Al at the (10-11)[1-210] symmetric tilt grain boundary in hcp Ru, solute coverage 1.52 atoms/nm² by RPBE (remark: the same calculation in r2SCAN missed its lab check) -> segregation energy at the most stable site, relative to the most stable site in bulk Ru (negative = bound) -0.46 eV
removal of one chlorine atom from an isolated YOCl molecule to leave YO by B2GP-PLYP-D3(BJ)//ωB97X-D3(BJ) (remark: not checked against measurements) -> dissociation energy at 0 K 4.66 eV
polar orthorhombic (Pca21) ZrO2 with Lu on 3.12% of the cation sites and Nb on 3.12% of the cation sites, stress-free, one quasi-random Zr30LuNbO64 cell, uniform polarization reversal with the polar and spacer layers swapping roles by r2SCAN (remark: the same calculation in r2SCAN+rVV10 missed its lab check; another path to the same state is lower; real films switch at far lower fields) -> intrinsic coercive field from the maximum slope of the switching path, forward 12.6 MV/cm, intrinsic E_c from the steepest slope of the path (backward) 12.7 MV/cm
gaseous IrFCl2, name: dichlorofluoroiridium by binary-encounter-Bethe (BEB) theory on Hartree-Fock orbitals with an ωB97M-V threshold (remark: not checked against measurements; Hartree-Fock's electronic state may differ from DFT's) -> total cross section for ionization by electron impact at 12 eV 0.0925 Å², total cross section for ionization by electron impact at 15 eV 0.892 Å², total cross section for ionization by electron impact at 20 eV 3.21 Å², total cross section for ionization by electron impact at 30 eV 6.84 Å², total cross section for ionization by electron impact at 50 eV 10.1 Å², total cross section for ionization by electron impact at 70 eV 11.0 Å²
AlN(0001), with NH2 on three in four of the top Al atoms and NH3 on the rest, band of the less bonded N-H stretch of hydrogen-bonded NH2 bonded to Al (3 modes per cell), 1.0 nm² cell by r2SCAN+rVV10 (remark: the slab has an unscreened polarization field; rough for a hydrogen-bonded group) -> 0→1 transition wavenumber (Morse oscillator estimate) 3361 cm^-1
reaction AlCpCl2* → AlCl2* + (Cp)* on Al/Ni-terminated NiAl(110) by optB88-vdW//rev-vdW-DF2 (remark: the same calculation in rev-vdW-DF2 missed its lab check) -> E_a from the adsorbed reactant 0.44 eV, TS energy vs. gas-phase reactant -1.33 eV
β-Si3N4 (P63/m), P on Si's site next to P on Si's site, charge -1, spin 1/2, about C1 symmetry, nucleus: N with 2 Si at 1.73 Å and 1 P at 1.76 Å, 1.76 Å from the atom with the most spin by r2SCAN on HSE06 geometries (remark: this charge is never the stable one; in a test radical the isotropic part was over 25% off the all-electron value) -> isotropic ¹⁴N hfcc 3.44 MHz, ¹⁴N dipolar HFCC A_dip (A∥ = A_iso + 2A_dip) 2.70 MHz
Al(CH3)BrCl adsorbed on Al-terminated Al3Ti(110) by RPBE//rev-vdW-DF2 (remark: the same calculation in rev-vdW-DF2 missed its lab check) -> adsorbate binding energy (negative = attractive) -0.96 eV, formation energy w.r.t. Al(s) + HBr(g) + CH4(g) + HCl(g) + H2(g) -2.39 eV
Cd_Ga point defect in suspended monolayer GaS by rev-vdW-DF2 -> stable charge state at midgap Fermi level -1 e
otherwise clean Si(111)-2×2 with adatoms, reaction H* + H* → H2(g) (recombinative desorption) at an adatom and the nearest rest atom (Ge-H and Ge-H), 1.54 nm² cell by RPBE//r2SCAN+rVV10 (remark: not checked against measurements) -> reaction energy ΔE_r to the isolated products 0.45 eV, energy change of reaction up to the adsorbed products 0.99 eV
amorphous SiO2 surface bearing 4.1 OH per square nanometre, etch step (*O)SiF3 + H2O(g) → *OH + SiF3(OH)(g) (H2O breaking the last Si-O back bond; once the site has reacted with 1 HF), site with one Si atom initially bonded to three F (1.56, 1.57, 1.57 Å) and one O (1.59 Å), 1.45 nm² surface cell by ωB97M-V//r2SCAN+rVV10 with a CCSD(T) cluster correction (remark: r2SCAN+rVV10 missed its lab check on barriers; a higher saddle may lie on the way; one patch of a glass that a learned potential made; one site of one small amorphous model; the surface is metastable, as it has a lower form) -> forward activation barrier starting from the adsorbed reactant 1.44 eV, energy of the transition state relative to the isolated reactants 0.70 eV, backward barrier from the adsorbed product state 1.24 eV
zinc-blende GaAs (F-43m), Ti on Ga's site, net spin 0 μB at charge +1 and 1 μB at charge 0 by DD-r2SCAN (remark: such barriers missed their lab check, and real ones can be far lower) -> classical electron capture barrier at charge +1 from the configuration coordinate diagram 1.54 eV, Marcus activation energy for electron capture by the defect in charge state +1 1.38 eV, classical hole-capture energy barrier from the crossing of the configuration-coordinate curves, initial charge 0 0.19 eV, non-radiative hole-capture barrier by Marcus theory, starting from charge state 0 0.18 eV
regular Si-N bond near the interface of Si3N4 on Si(001), 0.5 Å into the Si from interface 1, total charge 0, reaction: Si-N + H2O → Si-OH + H-N by HSE06 (remark: one path at one site in one model; not checked against measurements) -> reverse barrier 0.67 eV
gaseous ScF2⁺, singlet, cation of: scandium difluoride by ωB97X-D3(BJ) -> central atom–ligand distance d(Sc–F) 1.763 Å, ∠F–Sc–F 116 °
Zr2Au (I4/mmm), r2SCAN structure by r2SCAN + SOC (remark: the lattice has imaginary phonons at 295 K in one or more functionals) -> mean Fermi velocity v_F 5.20 ×10⁵ m/s
aqueous species Co(C2H2N3)(H2O)5⁺, octahedral, quartet, ligand bound by 1 ring N; ligand, in any protonation state: 1,2,4-triazole by ωB97M-V/SMD//B3LYP-D4 with no outer waters -> Co–N(ring) WBI 0.26, smallest WBI between Co and a coordinated water molecule 0.14, max Wiberg BO for Co–aqua bonds 0.15
dangling bond on an As atom back-bonded to one As, one Ga and one In, near the interface between Al2O3 and In0.5Ga0.5As(001) terminated by As, 1.4 Å into the In0.5Ga0.5As from interface 2, the lower As-terminated (001) face of In0.5Ga0.5As against Al2O3, total charge 0, reaction: As• + NH3 → As-NH2 + H by HISS (remark: one path at one site in one model; the bonds that change differ from those named; the released atom ends up bonded, not free; the products have a lower arrangement; not checked against measurements) -> FS energy referenced to the separated reactants, neutral dangling bond and gas-phase NH3 -0.38 eV
Cu(111) (clean) vs. a-HfO2 (6.7 OH nm⁻²), initial uptake of (cyclopentadienyl)tris(dimethylamido)hafnium with no inhibitor, P_prec = 10 Pa by transition-state theory on r2SCAN+rVV10 (no better than guessing on published processes) (remark: this method missed its lab check on sticking probabilities; first steps on ideal surfaces, not a film's selectivity; one patch of a glass that a learned potential made; this approach missed its lab check on selectivity; uptake on Cu(111) may be too high) -> orders of magnitude by which uptake on Cu(111) is faster than on HfO2 at 150 °C 0.0, orders of magnitude by which uptake on Cu(111) is faster than on HfO2 at 250 °C -0.1, orders of magnitude by which uptake on Cu(111) is faster than on HfO2 at 350 °C -0.8
amorphous InGaZnO4, O atom (bonded to 3 In; to 2 In and 1 Zn without the defect; 2.03 Å from the defect) at an O vacancy (charge +2; the missing O was bonded to 3 In; nearest metals In at 2.1 Å, In at 2.2 Å, In at 2.2 Å, Zn at 3.0 Å and In at 3.2 Å) by LAK on r2SCAN geometries (remark: such values missed their lab check; a learned potential made the glass) -> ¹⁷O quadrupolar coupling constant C_Q 5.60 MHz
NbSi2 (P6222), interstitial Nb by r2SCAN (remark: this method missed its lab check on diffusion in compounds; a lower path may exist) -> activation energy for migration within the ab plane 1.25 eV, activation energy for diffusion in the basal plane (formation + migration), stoichiometric crystal at 300 °C 7.12 eV
the gas-phase dissociative electron attachment e⁻ + GeF2(OH)2 → GeF(OH)2⁻ + F by PBE0-D3(BJ)//ωB97X-D3(BJ) (remark: not checked against measurements) -> E_th (thermochemical, 0 K) 2.46 eV
c-silicon, Mn_Si center, total magnetic moment 2 μB for q = +1 and 3 μB for q = 0 by HSE06 (remark: may be a broken-symmetry spin state) -> mass-weighted displacement ΔQ between charge states +1 and 0 1.59 amu^½ Å, maximum atomic displacement between charge states +1 and 0 0.09 Å
the gas-phase dissociative electron attachment e⁻ + WCl2Br2 → WClBr2 + Cl⁻ by CCSD(T)//ωB97X-D3(BJ) (remark: not checked against measurements) -> E_th (thermochemical, 0 K) 0.25 eV
clean (100)-oriented TiN surface, reaction ZrCl4 → ZrCl3* + Cl* at a full inhibitor layer of butanethiol (bound by BuSH → C4H9S* + ½ H2; 5.6 per nm²), surface cell area 1.78 nm² by optB88-vdW//r2SCAN+rVV10 (remark: not checked against measurements; other bonds change too; the inhibitors move aside, over an unknown barrier; the reference layer relaxed to a lower form; the top may be a constrained point on the way into the layer) -> apparent barrier (transition state vs. separated reactants) 2.59 eV, TS energy on the inhibited surface relative to that on the uninhibited surface, each at its best site 4.74 eV
Ir(111) with a quarter monolayer of O adsorbed at fcc hollows in a (2×2) pattern, Si atom (bonded to 4 C) of intact adsorbed SiMe4, coverage 0.98 × 10¹⁴ cm⁻² by r2SCAN+rVV10 -> shortest Si–C bond length 1.86 Å, distance from Si to its farthest bonded C neighbor 1.90 Å, z − z(top heavy atom of the adsorbate-free surface) 2.9 Å
gas-phase reaction Ti(OtBu)4 + H2S → Ti(OtBu)3(SH) + tBuOH by transition-state theory on PBE0-D3(BJ) (remark: not checked against measurements; the saddle lies below the separated products; the barrier from the reactants' complex may be much higher) -> log10(k_obs/s⁻¹) under pseudo-first-order conditions, 100 Pa co-reactant, 200 °C -1.5, log10(k_obs/s⁻¹) under pseudo-first-order conditions, 100 Pa co-reactant, 300 °C -1.0, log10(k_obs/s⁻¹) under pseudo-first-order conditions, 100 Pa co-reactant, 400 °C -0.6
a free-standing (100) film of 8 cation layers cut from tetragonal (P42/nmc) HfO2, indexed on a 3.6 × 3.6 × 5.2 Å cell, at +3% biaxial strain, bare by r2SCAN+rVV10 (remark: this method missed its lab check; the film left that phase as it relaxed, and what it became depends on the search) -> cation layer 1–2 spacing change vs. bulk (layer 1 at surface, avg. of both sides) -38.9 %, cation layer 2–3 spacing change vs. bulk (layer 1 at surface, avg. of both sides) 43.4 %, cation layer 3–4 spacing change vs. bulk (layer 1 at surface, avg. of both sides) -31.3 %, cation layer 4–5 spacing change vs. bulk (layer 1 at surface, avg. of both sides) 38.3 %
reaction SiCl2OCH(CH2N(CH3)2)(CH3)* → SiClOCH(CH2N(CH3)2)(CH3)* + Cl* on Ni/Si-terminated NiSi(010) (axes b < a < c) by optB88-vdW//rev-vdW-DF2 (remark: not checked against measurements; the surface itself rearranges) -> reaction energy with each species adsorbed separately -0.18 eV
CF2 adsorbed on the clean Si-Co-Si-terminated CoSi2(111) surface, undissociated, 0.91 molecules/nm² by vdW-DF2 (remark: at best metastable, as a reacted form is lower in r2SCAN+rVV10) -> length of the shortest adsorbate-to-surface C-Co bond 2.04 Å
the gas-phase ion-pair formation e⁻ + SbH2(SiMe3) → SbH(SiMe3)⁺ (rearranged) + H⁻ + e⁻ by r2SCAN-D4//ωB97X-D3(BJ) (remark: not checked against measurements) -> E_th (thermochemical, 0 K) 9.57 eV
SiF* on the Si-terminated RhSi(011) surface (MnP structure type, axes b < a < c) by rev-vdW-DF2 (remark: this method missed its lab check) -> formation energy E_f with respect to gaseous HF, SiH4 and H2 -1.85 eV
reactant complex for Al(CH3)3 + Si(OH)(OSiH3)3 → Al(OSi(OSiH3)3)(CH3)2 + CH4 in the gas phase, singlet; second reactant: a molecular model of a lone silanol; surface modeled: silica by ωB97X-D3(BJ) -> S − ΣS(free reactants) at 298 K, 1 bar -196.6 J/(mol K), Hirshfeld fragment charge (first reactant) -0.24 e